First-principles data

When C14H14MnN2O5S2 [C2/c] is calculated with r2SCAN+rVV10, the 44 component of the elastic stiffness tensor in Voigt notation is 6.7 GPa, the 55 component of the elastic stiffness tensor in Voigt notation is 14.5 GPa, the 66 component of the elastic stiffness tensor in Voigt notation is 4.7 GPa, the 15 component of the elastic stiffness tensor in Voigt notation is 12.9 GPa, the 25 component of the elastic stiffness tensor in Voigt notation is -2.2 GPa and the 35 component of the elastic stiffness tensor in Voigt notation is 2.1 GPa.
When LaPdGa11 [C2/m] is calculated with r2SCAN, the electron occupation of the 4s subshell per gallium atom is 1.1, the centre of gravity of the occupied Ga 4s states with respect to the Fermi energy is -5.84 eV, the electron occupation of the 4p subshell per gallium atom is 1.9 and the centre of gravity of the occupied Ga 4p states with respect to the Fermi energy is -4.21 eV.